DFT results

| crystal | space group | system | method | result |
|---|---|---|---|---|
| Hf3Ni2Si3 | Cmcm | -3% (001) biaxial strain | PBEsol | d_max from Ni to its first coordination shell 2.356 Å; ε_zz (z normal to the (001) plane) 2.364 % |
| NaNiSe2 | C2/c | -1% biaxial strain in the (001) plane | PBEsol | d_max from Ni to its first coordination shell 2.316 Å; ε_zz (z normal to the (001) plane) 0.995 % |
| Hf2CoNi3Si4 | C222 | -1.5% (100) biaxial strain | PBE | d_max from Ni to its first coordination shell 2.255 Å; ε_zz (z normal to the (100) plane) 1.381 % |
| CuNi2O3 | C2/m | -2.4% [001] uniaxial strain | PBEsol | d_max from Ni to its first coordination shell 2.090 Å; average transverse strain 0.892 % |
| Fe2RuPd2Ni3 | Pmm2 | +0.75% (010) biaxial strain | PBE | d_max from Ni to its first coordination shell 2.663 Å; ε_zz (z normal to the (010) plane) -0.800 % |
| MnFe2Ni3 | C2/m | -2% uniaxial strain along [100] | PBEsol | d_max from Ni to its first coordination shell 2.494 Å; average transverse strain 0.724 % |
| Co3Ni5B4 | Amm2 | P = 4 GPa | PBE | d_max from Ni to its first coordination shell 2.696 Å; dilatation ΔV/V -1.498 % |
| NiAl5 | C2/m | +3% (001) biaxial strain | r2SCAN | d_max from Ni to its first coordination shell 2.837 Å; ε_zz (z normal to the (001) plane) -2.507 % |
| FeNiO2 | C2/m | -1.5% uniaxial strain along [010] | PBEsol | d_max from Ni to its first coordination shell 2.096 Å; average transverse strain 0.507 % |
| PtNi3Si4 | Pm | -1% (100) biaxial strain | PBE | d_max from Ni to its first coordination shell 2.775 Å; ε_zz (z normal to the (100) plane) 0.843 % |
| Ti2WNiSi4 | Pm | -3% (100) biaxial strain | PBEsol | d_max from Ni to its first coordination shell 2.987 Å; ε_zz (z normal to the (100) plane) 4.066 % |
| PtNi4Zn5 | C2/m | -1.5% uniaxial strain along [100] | PBEsol | d_max from Ni to its first coordination shell 2.752 Å; average transverse strain 0.607 % |
| MnP-type NiSi | - | +1.2% (001) biaxial strain | PBEsol | d_max from Ni to its first coordination shell 2.682 Å; ε_zz (z normal to the (001) plane) -1.213 % |
| Ni3Pd | Cmmm | P = 4 GPa | PBE | d_max from Ni to its first coordination shell 3.106 Å; dilatation ΔV/V -2.134 % |
| PdCo2Ni | P21/m | +1% (100) biaxial strain | PBEsol | d_max from Ni to its first coordination shell 2.686 Å; ε_zz (z normal to the (100) plane) -0.736 % |
| Co7Ni | Pmm2 | +0.75% (001) biaxial strain | r2SCAN | d_max from Ni to its first coordination shell 2.493 Å; ε_zz (z normal to the (001) plane) -0.740 % |